When Sn substituting for Mn in InMnO3 (space group P63/mmc) (12.5% Sn) is calculated with DFT-LDA (remark: not the ground state), the density of states within about 0.4 eV of the Fermi level is 0.197 states/eV per atom, the spin polarisation near the Fermi level is 19.39 %, the net spin moment of the cell is 27.76 μB and the largest spin moment on one atom is 3.767 μB.
When a P atom occupying a C lattice site (P_C) (next to 3 Si and 1 Sn) in Sn2Si3C4Ge (space group P3m1) (site fraction 1/16) is calculated with DFT (PBEsol), the density of states within about 0.4 eV of the Fermi level is 0.119 states/eV per atom.
We ran DFT (PBEsol) on a neutral Li interstitial defect (Li_i) in CuZnO2 (space group P3m1) (36-atom supercell) and found that its density of states within about 0.4 eV of the Fermi level is 0.598 states/eV per atom.
When HfScW2Mo2 (space group Imm2) is calculated with DFT (PBEsol), the density of states within about 0.4 eV of the Fermi level is 0.763 states/eV per atom.
We ran r2SCAN meta-GGA on Fe6PtNi (space group P-6m2) and found that its density of states within about 0.4 eV of the Fermi level is 0.800 states/eV per atom, its spin polarisation near the Fermi level is -66.74 % and its largest spin moment on one atom is 2.994 μB.
We ran DFT-LDA on HfC (space group I4/mmm) (under +0.5% of biaxial strain in the (001) plane) (remark: doubtful) and found that its density of states within about 0.4 eV of the Fermi level is 0.142 states/eV per atom.
When a MnP-type CoAs(010) slab (slab thickness = 5.2 Å) is calculated with DFT (PBE), the density of states within about 0.4 eV of the Fermi level is 0.867 states/eV per atom, the spin polarisation near the Fermi level is -17.39 % and the largest spin moment on one atom is 0.582 μB.
When a neutral Si vacancy defect (Vac_Si) (next to 1 Ge, 4 Si and 5 W) in W3MoGeSi7 (space group I4mm) (24-atom supercell) is calculated with DFT (PBE), the density of states within about 0.4 eV of the Fermi level is 0.336 states/eV per atom.
We ran DFT-LDA on Co3NiSi8 (space group Pm-3m) and found that its density of states within about 0.4 eV of the Fermi level is 0.270 states/eV per atom.
When TaNSe (space group P4/nmm) is calculated with DFT (PBE), the density of states within about 0.4 eV of the Fermi level is 0.103 states/eV per atom.
When a Zn atom occupying an Al lattice site (Zn_Al) in Ti4CdAlC2 (space group P-6m2) (site fraction 1/4) is calculated with DFT (PBE), the density of states within about 0.4 eV of the Fermi level is 0.592 states/eV per atom.
We ran PBE+D2 on Si3CGe2 (space group P3m1) and found that its density of states within about 0.4 eV of the Fermi level is 0.135 states/eV per atom.
When AgAlTe2 (space group R-3m) is calculated with r2SCAN meta-GGA (remark: doubtful), the density of states within about 0.4 eV of the Fermi level is 0.250 states/eV per atom.
We ran r2SCAN meta-GGA on Sn2GePb (space group P3m1) and found that its density of states within about 0.4 eV of the Fermi level is 0.152 states/eV per atom.
When gray tin (Sn) is calculated with r2SCAN+rVV10, the density of states within about 0.4 eV of the Fermi level is 0.053 states/eV per atom.
When W3Ge2Si4 (space group I4/mmm) is calculated with DFT (PBE), the density of states within about 0.4 eV of the Fermi level is 0.193 states/eV per atom.
We ran GFN1-xTB (tight binding) on a C atom occupying a N lattice site (C_N) (site 1 of 2) in B4N2AsP (space group P1) (12.5% C doping) and found that its density of states within about 0.4 eV of the Fermi level is 0.108 states/eV per atom.
We ran DFT (PBE) on HfSi5C4Ge2 (space group Pmm2) and found that its density of states within about 0.4 eV of the Fermi level is 0.183 states/eV per atom.
We ran DFT (PBEsol) on Mn2OS (space group R-3m) (remark: not the ground state) and found that its density of states within about 0.4 eV of the Fermi level is 0.567 states/eV per atom, its spin polarisation near the Fermi level is -3.72 % and its largest spin moment on one atom is 3.765 μB.
We ran r2SCAN+SOC on a neutral Nb-on-Ta antisite (site 1 of 2) in Ta3NbC4 (space group Cmmm) (32-atom cell) and found that its density of states within about 0.4 eV of the Fermi level is 0.316 states/eV per atom.
We ran SCAN on Sn2Si4C5Ge (space group P3m1) and found that its density of states within about 0.4 eV of the Fermi level is 0.115 states/eV per atom.
We ran DFT (PBEsol) on a neutral Zn self-interstitial (Zn_i) in Zn2Al5 (space group C2/m) (35-atom supercell) and found that its density of states within about 0.4 eV of the Fermi level is 0.365 states/eV per atom.
When YBa2Cu3O7 (space group Pmmm) is calculated with DFT (PBE) (remark: doubtful), the density of states within about 0.4 eV of the Fermi level is 0.351 states/eV per atom.
We ran DFT (PBE) on a neutral W vacancy defect (Vac_W) (site 1 of 2) in TaW3Si8 (space group Fmmm) (24-atom supercell) and found that its density of states within about 0.4 eV of the Fermi level is 0.304 states/eV per atom.